Computed values

Within DFT (r2SCAN), the 12 O atoms (those within 4 Å of the defect) at an O vacancy holding one H (charge -1; as H on metal; the missing O was bonded to 2 In and 2 Zn; nearest metals Zn at 1.8 Å, Zn at 1.9 Å, In at 2.1 Å, In at 2.6 Å and Zn at 3.7 Å) in a-InGaZnO (In:Ga:Zn = 3:1:1) (remark: not checked against measurements; a learned potential made the glass; it may ionize in a larger cell; metals trap two of the electrons, and in HSE06 such forms are almost never as stable as charge +1; without the cell's charged background, about 0.2 eV higher per unit of positive charge) is found to have a mean initial-state chemical shift in O 1s binding energy with respect to the same sites in the defect-free host of 0.04 eV. The 11 O atoms (those within 4 Å of the defect) at interstitial H (charge -1; as H on metal; nearest metals In at 1.9 Å, In at 2.0 Å, Zn at 2.7 Å, In at 2.9 Å and In at 3.5 Å) in indium zinc oxide (amorphous, 5 In per 1 Zn) was studied in DFT (r2SCAN) (remark: not checked against measurements; a learned potential made the glass; usually not the lowest form at this charge; includes a lasting rearrangement of the glass; without the cell's charged background, about 0.2 eV higher per unit of positive charge), where its mean initial-state chemical shift in O 1s binding energy with respect to the same sites in the defect-free host equals -0.03 eV. Within DFT (r2SCAN), the 13 non-hydroxyl O atoms (those within 4 Å of the defect) at interstitial H (charge +1; as a hydroxyl; nearest metals Ga at 2.5 Å, In at 2.6 Å, In at 2.8 Å, In at 3.1 Å and In at 3.3 Å) in a-InGaZnO (In:Ga:Zn = 3:2:1) (remark: not checked against measurements; a learned potential made the glass; without the cell's charged background, about 0.2 eV higher per unit of positive charge) is found to have a mean initial-state chemical shift in O 1s binding energy with respect to the same sites in the defect-free host of 0.14 eV. Within DFT (r2SCAN), the 108 O atoms in amorphous In-Ga oxide (In:Ga = 1:2) (defect-free, quenched sample 7) (remark: not checked against measurements; a learned potential made the glass) is found to have an initial-state O 1s core-level shift (CLS) from the mean binding energy of all O sites, averaged over the 17 with 3 Ga nearest neighbours of 0.08 eV, a site-averaged O 1s binding energy shift ΔEB without final-state effects for the 18 atoms with a first coordination shell of 2 In and 1 Ga, relative to the overall O average of -0.31 eV, a site-averaged O 1s binding energy shift ΔEB without final-state effects for the 10 atoms with a first coordination shell of 2 In and 2 Ga, relative to the overall O average of 0.15 eV, a site-averaged O 1s binding energy shift ΔEB without final-state effects for the 7 atoms with a first coordination shell of 3 In and 1 Ga, relative to the overall O average of 0.06 eV, a site-averaged O 1s binding energy shift ΔEB without final-state effects for the 45 atoms with a first coordination shell of 1 In and 2 Ga, relative to the overall O average of 0.02 eV and a site-averaged O 1s binding energy shift ΔEB without final-state effects for the 6 atoms with a first coordination shell of 1 In and 3 Ga, relative to the overall O average of 0.36 eV. Within DFT (r2SCAN), the 10 non-hydroxyl O atoms (those within 4 Å of the defect) at interstitial H (charge +1; as a hydroxyl; nearest metals In at 2.6 Å, In at 2.6 Å, In at 2.7 Å, Zn at 2.8 Å and Zn at 2.9 Å) in indium zinc oxide (amorphous, 2 In per 1 Zn) (remark: not checked against measurements; a learned potential made the glass; without the cell's charged background, about 0.2 eV higher per unit of positive charge) is found to have a mean initial-state chemical shift in O 1s binding energy with respect to the same sites in the defect-free host of 0.08 eV.